DFT results

* CoNiAl2(100) surface (No. 51), slab thickness = 4.0 Å: DFT-PBEsol WF 4.8 eV
* B2 NiAl (Pm-3m): DFT-PBE (remark: doubtful: it includes the strain energy of another functional's geometry) heat of formation -0.7 eV/atom [observed: formation enthalpy -118.4 kJ/mol (cubic, 298 K)]
* Zr2AlN MAX phase: WC density of electronic states g(E) within roughly 0.4 eV on either side of the Fermi level 0.377 states/eV per atom
* BaAlSiH(11-20) surface (No. 156), slab thickness = 4.3 Å: DFT-PBE electron affinity 3.1 eV